DFT results

Sc5Al3 [C2/m], (11-1) surface by r²SCAN => surface energy 1.45 J/m²
SrLaMgSbO6 [Pc], (011) surface by r²SCAN => surface energy 1.53 J/m²
ordered PdIn0.5Ga0.5 [P63/mmc], (11-20) surface by r²SCAN => surface energy 1.25 J/m²
Nb4CrSi3 [I4/mcm], (210) surface, no spin by PBEsol => surface energy 2.71 J/m²